Simulation summary

## pristine α-Al2O3(0001), ordered monolayer of the phosphonic acid C12H11O3P (R-PO(OH)2 → RPO3H* + H*, R = biphenyl-4-yl, H* on a surface anion)
r²SCAN+rVV10 on rev-vdW-DF2 geometries results
remark: this kind of calculation missed its lab check; at one density or more, protons moved, so the layer isn't quite the equation's product; at one density or more, includes a rearrangement of the surface
packing density with the lowest energy per molecule (out of 2.56, 3.41 and 5.11): 2.56 molecules/nm²